r²SCAN predicts that the Mg2Si5N8(001) surface (Cc, monoclinic) (Si-terminated, with N beneath, from the bulk band edges) has an electron affinity of 2.05 eV. HSE06 gives the (100) surface of cubic perovskite CsCdF3 (Pm-3m) (ending in CsF over CdF2, from the bulk band edges) an electron affinity of 1.48 eV. HSE06 gives the (100) surface of GeAs4S8 (F-43m) (ending in As2S4 over Ge, from the bulk band edges) an electron affinity of 4.32 eV. HSE06 gives the SbN2F5(001) surface (Immm, orthorhombic) (terminated by 2 F, with SbN2F beneath, from the bulk band edges) an electron affinity of 5.34 eV. HSE06 predicts that the 4H-AlN(11-20) surface (AlN-terminated, with AlN beneath, from the bulk band edges) has an electron affinity of 1.50 eV. When AlN (phase not stated) is measured, the electron affinity is 1.9 eV (clean surface, approximate). r2SCAN+rVV10 predicts that the InAlCl4(100) surface (Pnma, orthorhombic) (Cl-terminated, with AlCl2 and In beneath, from the bulk band edges) has an electron affinity of 3.05 eV. r²SCAN predicts that the BaZr(BO3)2(01-12) surface (R-3c, rhombohedral) (O-terminated, with half a layer of Ba and B beneath, from the bulk band edges) has an electron affinity of 1.46 eV. HSE06 gives the (100) surface of MgSn2O3 (Pnma) (ending in O over MgSn and Sn, from the bulk band edges) an electron affinity of 3.43 eV. r2SCAN+U predicts that the GdTi2O5(100) surface (Pbam, orthorhombic) (terminated by 2 O, with Gd beneath, from the bulk band edges) has an electron affinity of 2.65 eV. r2SCAN+rVV10 predicts that the BaGdAuSe3(011) surface (Cmcm, orthorhombic) (Au-terminated, with Se beneath, from the bulk band edges) has an electron affinity of 3.82 eV. HSE06 gives the ScInO3(100) surface (Pnma, orthorhombic) (terminated by 2 O, with O beneath, from the bulk band edges) an electron affinity of 2.23 eV. HSE06 predicts that the AuV2S4(031) surface (Imm2, orthorhombic) (S-terminated, with Au, S and V beneath, from the bulk band edges) has an electron affinity of 5.14 eV. r2SCAN+U predicts that the SrV4O10(001) surface (P-1, triclinic) (O-terminated, with 2 O, 2 O, O and 4 V beneath, from the bulk band edges) has an electron affinity of 4.69 eV. HSE06 predicts that the (20-1) surface of La4N2Se2S (C2/m) (ending in half a plane of S over La, from the bulk band edges) has an electron affinity of 3.43 eV. r2SCAN+rVV10 gives the (001) surface of C12H6Li2O4 (P21/c) (ending in H over O, from the bulk band edges) an electron affinity of 3.25 eV. r²SCAN gives the β-HfMo2O8(11-1) surface (C2/c, monoclinic) (terminated by 2 O, with O beneath, from the bulk band edges) an electron affinity of 5.32 eV.